First-principles data

crystal  case  method  remark  result
In-Ga-Zn oxide (amorphous, 1:3:2 metal atomic ratio)  Ga atom (neighbours O at 1.83, 1.83, 1.85 and 1.90 Å; nearest metal Ga at 2.98 Å; 3.55 Å from the defect) at interstitial H (charge 0; as H on metal; nearest metals Zn at 1.7 Å, Zn at 1.9 Å, Zn at 2.7 Å, In at 2.8 Å and Zn at 2.8 Å)  DFT (r2SCAN)  a learned potential made the glass; this method's Ga and In couplings were 30 to 70% too small in two measured radicals; the isotropic part lacks core polarization; this form is never the stable one in HSE06  Ga-69 isotropic HFCC -14.8 MHz; principal ⁶⁹Ga hyperfine coupling constant of smallest magnitude -13.0 MHz; ⁶⁹Ga HFC tensor principal value of intermediate magnitude -15.1 MHz; principal ⁶⁹Ga HFCC (largest in magnitude) -16.3 MHz
bare monoclinic WO3(001) substrate  ordered monolayer of the phosphonic acid C18H39O3P (R-PO(OH)2 → RPO3H* + H*, R = octadecyl, H* on a surface anion), molecular coverage 1.84 nm⁻², 1 per periodic cell  optB88-vdW on rev-vdW-DF2 geometries  not checked against measurements; protons moved, so the layer isn't quite the equation's product  energy change per molecule on reaction of the gas with the uncoated surface (negative if energy is released) -3.98 eV
CHCHCHC(a) → CHCHCC(a) + H(a) on the Al-terminated (110) face of Al3Ti  -  r2SCAN+rVV10//rev-vdW-DF2  the same calculation in rev-vdW-DF2 missed its lab check  E_TS − E_IS, with the adsorbed reactant as initial state 1.03 eV
amorphous Ta2O5 with 4.7 OH per nm²  etch step *Ta + *OH + HF(g) → *Ta-F + H2O(g) (HF turning OH into H2O), at a site with one Ta that starts bonded to O at 1.88, O at 1.93, O at 1.98, O at 2.01, O at 2.02 and O at 2.14 Å, 1.27 nm² cell  HSE06-D3(BJ)//r2SCAN+rVV10  one patch of a glass that a learned potential made; the saddle covers only a later part of the step; the surface is metastable, as it has a lower form  computed thin-slab band gap including surface states at the transition state 4.78 eV
a-Si3N4 with 4.3 NH2/nm² and 4.3 NH/nm²  reaction N-H* + HfCl4 → N-HfCl3* + HCl at a full inhibitor layer of 1,2-ethanedithiol (bound by ethanedithiol + NH2* → C2H5S2* + NH3; 3.4 per nm²), lateral cell area 1.16 nm², under 10 Pa of gas  transition-state theory on ωB97M-V//r2SCAN+rVV10  not checked against measurements; from a constrained structure, not a true saddle; its edge-sharing tetrahedra may be unusually reactive; one patch of a glass that a learned potential made; the reference layer relaxed to a lower form; the slab has a lower form; with estimated vibrations  log10 of the site-normalised net rate (s⁻¹) at 150 °C, parallel reactions not considered -12.1; log10 of the site-normalised net rate (s⁻¹) at 250 °C, parallel reactions not considered -9.1; log10 of the site-normalised net rate (s⁻¹) at 350 °C, parallel reactions not considered -7.9
low-density amorphous structure of InGaZnO4 at 4.75 grams per cubic centimetre  O atom (bonded to 1 Ga and 2 Zn; 3.80 Å from the defect) at interstitial H (charge -1; as H on metal; nearest metals Ga at 1.6 Å, In at 2.3 Å, Zn at 2.7 Å, Ga at 3.0 Å and Ga at 3.0 Å)  DFT (r2SCAN)  such values missed their lab check; a learned potential made the glass; usually not the lowest form at this charge; includes a lasting rearrangement of the glass  nuclear quadrupole coupling constant C_Q of ¹⁷O 5.40 MHz; EFG asymmetry parameter η 0.48
theta-Al2O3  aluminum–oxygen divacancy, lowest-energy configuration for each charge state  DFT (r2SCAN)  the supercell may bias an open shell's anisotropy; not checked against measurements  minimum principal component of the elastic dipole tensor for q = 0 (positive = expansive) -9.7 eV; intermediate eigenvalue of the elastic dipole tensor in charge state 0 (positive for lattice expansion) -6.7 eV; largest eigenvalue of the defect force-dipole tensor at charge 0 (positive when the defect expands the lattice) 3.7 eV
GaN(10-10) with NH2 on every surface Ga and H on every surface N, one per atom  reaction N-H* + GaMe3 → N-GaMe2* + CH4 (first ligand exchange), slab model with a 0.99 nm² lateral cell  r2SCAN+rVV10  -  new Ga-N bond length in the product 1.91 Å
c-BN  substitutional H impurity at the N site, charge state -2, off-site H (interstitial–vacancy-like), free-carrier scattering neglected, defect concentration 1×10²⁰ cm⁻³  PBEsol (partly with r2SCAN force constants) + T-matrix and Boltzmann transport  the same calculation in r2SCAN missed its lab check on dopants that give free carriers; from a small supercell, whose images affect the defect strongly; rough, as a distortion around the defect is nearly unstable  lattice thermal conductivity at room temperature with defect scattering from the mass difference only 754 W/m-K
oxygen vacancy near the Al2O3/Al0.25Ga0.75N(0001) interface  N-face (000-1) Al0.25Ga0.75N/a-Al2O3 interface 2, site 1.7 Å into the Al2O3, bonded to 3 Al  hybrid DFT (HSE06)  one site in one model; this method missed its lab check  isotropic Al-27 hyperfine coupling constant of the atom with the largest spin density, charge state +1 323.7 MHz
pristine Mo(110)  surface Mo atom (bonded to 10 Mo, and to O, C and Cu of the adsorbate; level with the adsorbate-free surface's top heavy atom) beside the adsorbed product of the step Cu(acac)2 → Cu(acac)* + acac*, areal coverage of 0.89 per square nanometer  r2SCAN ΔSCF on r2SCAN+rVV10 geometries  its lab check passed, but had no case like this; the product may have lower forms  Mo 3d5/2 binding energy (referenced to the Fermi level, calibrated to one measured line) 227.95 eV; Mo 3d5/2 binding energy shift relative to the substrate peak 0.06 eV; Mo 3d5/2 initial-state shift vs. the substrate line 0.14 eV; relaxation contribution to the Mo 3d5/2 chemical shift with respect to the substrate peak -0.08 eV
α-cristobalite SiO2(101) surface with 4.9 OCH3/nm²  band of the rock of CH3 bonded to O (16 modes per cell), computational cell 1.6 nm² in area  rev-vdW-DF2  not checked against measurements  infrared intensity I_⊥ (per cell, field perpendicular to the surface plane) 270 km/mol